First-principles data

Compound	Space group	Case	experimental value	Method	Remark	Result
Al6ScInN8	R-3m	-	-	r²SCAN+rVV10	-	computed minimum vertical band gap 2.643 eV
zinc-blende GaAs	F-43m	+1.5% biaxial strain in the (001) plane	-	bond-order (force field)	-	total energy per atom referenced to zero strain 3.842 meV per atom; average in-plane stress (σxx + σyy)/2 (tensile > 0) 1.784 GPa
monoclinic TaLa2LiO6	P21/c, no. 14	+2% (001) biaxial strain	-	DFT-PBE	-	orientationally averaged effective hole mass (harmonic average) 1.991 m₀
tetragonal Au2AgN	P4/mmm, no. 123	-	-	PET-OMat-S (machine-learned potential)	-	lowest zone-center optical phonon frequency (negative if imaginary) 18.57 cm-1
monoclinic SnInZn3Ag3	Pm, no. 6	-	-	SevenNet-0 (machine-learned potential)	-	E_f 0.0 eV/atom
Cr2Fe2C	P4/mmm	-	-	DFT-PBE	doubtful	E_f 0.2 eV/atom
ScAsSe2Te	-	sheet	-	DFT-PBE	doubtful	IP 5.4 eV
γ-InSe	R3m	+2% uniaxial strain along [11-20], other dimensions held	-	PBE+D3(BJ)	-	total energy per atom referenced to zero strain 2.213 meV per atom; tension-positive uniaxial stress 1.212 GPa
orthorhombic ZnNaHCl2	Pmmm, no. 47	under 20 GPa pressure	-	PET-OMat-S (machine-learned potential)	-	volume per atom 13 Å³ per atom
triclinic CoY4O7	P-1, no. 2	-	-	DFT-r2SCAN	-	highest spin moment of any atom 2.520 Bohr magnetons
zincblende zinc monosulfide	F-43m, no. 216	-	band gap 3.66 eV (β)	DFT-HSE06	-	computed bandgap energy 3.2 eV
rhombohedral GaBAs2	R3m, no. 160	-	-	DFT-HSE06	-	computed minimum vertical band gap 1.084 eV